Computed values

DFT (PBEsol) run on Mg-Pt-Ag compound Mg2PtAg in Fm-3m, compare: mixture finished: band gap in PBEsol = 0.00 eV
DFT (PBEsol) run on cubic perovskite PbMoO3 in Pm-3m, compare: mixture finished: band gap in PBEsol = 0.00 eV
DFT (PBEsol) run on Pb4Bi2Te (lead bismuth telluride) in R-3m, compare: mixture finished: band gap in PBEsol = 0.00 eV